DFT results

hydroxylated α-cristobalite SiO2(101) (single silanols, 4.9 OH/nm²), C atom (in C8H17CoN2; bonded to 3 H and C; C-C 1.52 Å; one of 4 alike) of the adsorbed product of the step O-H* + Co(iPr-amd)2 → O-Co(iPr-amd)* + HiPr-amd (iPr-amd = N,N'-diisopropylacetamidinato), coverage 0.61 per nm²
functional: HSE06 ΔSCF on r2SCAN+rVV10 geometries
remark: not checked against measurements; the product may have lower forms
C 1s chemical shift referenced to the carbon atom bonded to 4 H in the free CH4 molecule: -0.75 eV

hydroxylated m-HfO2(001) slab with 7.6 bridge-bonded OH per nm² of surface, C atom (bonded to 3 H and N; one of 2 alike) of intact adsorbed HNMe2, coverage 0.95 per nm²
functional: PBEsol ΔSCF on r2SCAN+rVV10 geometries
remark: not checked against measurements
C 1s binding energy shift with respect to C bonded to 3 H and N in gas-phase dimethylamine: -0.88 eV